Simulation summary

Formula  Symmetry  System  Method  Theoretical electronic band gap [eV]
monoclinic CdZn4Se2Te3  Cm  (010)-oriented surface, 8.5 Å film  HISS  2.90